Calculated properties

CsPbTlBr6 (P312) by PBEsol+D3(BJ) (remark: doubtful: it includes the strain energy of another functional's geometry) => formation energy from the elements -1.21 eV per atom
trigonal TiV₃C₂P₂ (No. 156), (112̄0) surface plane, film thickness 4.6 Å by DFT-PBEsol => density of electronic states g(E) within roughly 0.2 eV on either side of the Fermi level 0.667 states/eV per atom
monoclinic Ba₂LaTaO₆ (No. 12), point defect Sc_{Ta}, 1 out of 4 by DFT-HSE06 => computed max. energy gap near E_F 4.255 eV, computed HOMO-LUMO energy gap ΔE_HL 0.175 eV, total spin magnetic moment of the cell 2 μB, maximum site-projected spin moment 0.371 μB
ScPtAgZn (F-43m) by MACE-MPA-0 (machine-learned potential) => bulk modulus B_0 105 GPa
hexagonal KYO₂ (No. 194), (112̄0) surface plane, film thickness 6.9 Å by DFT-r2SCAN => computed bandgap energy 2.63 eV
SrAuBiSe3 (P21/m), neutral Sr-on-Bi antisite, 24-atom cell, from the pure elements by DFT-r2SCAN => formation energy E_f -3.09 eV
tetragonal UIrSi₃ (No. 107), point defect Pd_{Ir}, 1 out of 5 by DFT-r2SCAN => density of electronic states g(E) within roughly 0.4 eV on either side of the Fermi level 0.554 states/eV per atom, DOS spin polarization near E_F 47.58 %, total spin magnetic moment of the cell 13.45 μB, maximum site-projected spin moment 2.410 μB
lithium niobate-type MgTiO₃, point defect Ni_{Ti}, 1 out of 8 by r²SCANh => computed max. energy gap near E_F 2.583 eV, computed HOMO-LUMO energy gap ΔE_HL 2.583 eV; vs experimental value: undoped MgTiO3 (R-3): band gap 3.7 eV (298 K)
CsCl-type USb, point defect P_{Sb}, 1 out of 16 by DFT-PBEsol => substitutional energy -0.66 eV
orthorhombic Hg₅O₄Br₂ (No. 72), point defect Zn_{Hg} (site 1 of 3), 1 out of 20 by DFT-r2SCAN => computed max. energy gap near E_F 0.469 eV, computed HOMO-LUMO energy gap ΔE_HL 0.469 eV
tetragonal Sc₂ZrPd (No. 123), neutral point defect V_{Sc}, 32 atoms per supercell by DFT-HSE06 => density of electronic states g(E) within roughly 0.4 eV on either side of the Fermi level 0.746 states/eV per atom
tetragonal BaAg₂BSe₄ (No. 121), (100) surface plane, film thickness 10.2 Å by DFT-PBEsol => density of electronic states g(E) within roughly 0.2 eV on either side of the Fermi level 0.399 states/eV per atom
triclinic Au₄InSi (No. 2), (100) surface plane, film thickness 8.9 Å by SG4 (remark: doubtful: the cells may differ in a second way, such as a distortion that only some of them made, so their differences needn't come from the stated change) => work function 4.64 eV
GdAlO₃ perovskite, (100) surface plane, film thickness 5.3 Å by DFT-r2SCAN => electron affinity (EA) 2.21 eV
Ta6NbWC8 (Immm), neutral Ta vacancy (site 3 of 3), 32-atom cell, from the pure elements by DFT (LDA) (remark: doubtful: it includes the strain energy of another functional's geometry) => formation energy E_f 4.85 eV
MgFeIr2 (Fm-3m), neutral Fe vacancy, 32-atom cell, from the pure elements by MS-PBEl (remark: doubtful: it includes the strain energy of another functional's geometry) => formation energy E_f 3.72 eV